Computed values

a-SiO2 slab with 4.1 surface OH per nm², reaction MoF6 → MoF5* + F* at a full inhibitor layer of trimethoxy(propyl)silane (bound by Si(nPr)(OMe)3 + H* → SiC5H13O2* + CH4O; 2.8 per nm²), A = 1.45 nm², P = 10 Pa by transition-state theory on optB88-vdW//r2SCAN+rVV10 (remark: not checked against measurements; an inhibitor lifts off the surface, over an unknown barrier; an unconfirmed saddle; includes a rearrangement of the surface; one patch of a glass that a learned potential made; the slab has a lower form; with estimated vibrations) -> log10(k/s⁻¹) from the adsorbed state at 400 °C 0.0